Calculated properties

DFT-LDA gives an arsenic-on-germanium substitution (As_{Ge}) (site 2 of 3) in SiGe (C2, monoclinic) (1 in 15) (remark: doubtful: it includes the strain energy of another functional's geometry) a substitutional energy of 0.57 eV.
PET-OMAD-S (machine-learned potential) gives the neutral palladium vacancy (V_{Pd}) (site 3 of 4) in Pd9ZrCa2 (P4/mmm, tetragonal) (24-atom cell, from the pure elements) (remark: doubtful: the cell, or its vacuum, may be too small for this result) an energy of formation of 1.12 eV.
optB88-vdW gives the (010) face of GaIn2P2Sb (Cm, monoclinic) (6.3 Å film) an IP of 5.15 eV.
mBEEF predicts that Sc10Sb3As3 (P-62m, hexagonal) has a N(E) within ~0.4 eV of E_F of 0.746 states/eV per atom.
r2SCAN meta-GGA predicts that a selenium-on-tellurium substitution (Se_{Te}) (next to 2 Cd, 1 Hg and 1 Zn) in ZnHgCd2Te4 (Pmm2, orthorhombic) (1 in 16) has a calculated largest energy gap near the Fermi level of 0.705 eV and a calculated HOMO-LUMO energy gap ΔE_HL of 0.705 eV.
rVV10+SOC gives a nanosheet of orthorhombic copper metagermanate (1 layer) (remark: not the ground state; doubtful) a magnetization M of 0.00 μB per atom.
SCAN+rVV10 gives the (111) face of SnRh3 (Pm-3m, cubic) (6.8 Å film) a surface energy σ of 1.62 J m⁻².
DD-RSH-CAM predicts that a neutral bromine self-interstitial (Br_{i}) in KAs4O6Br (P6/mmm, hexagonal) (36-atom cell) has a calculated HOMO-LUMO energy gap ΔE_HL of 3.225 eV, a M_tot per cell of 1 μB and a highest spin magnetic moment among all atomic sites of 0.378 μB.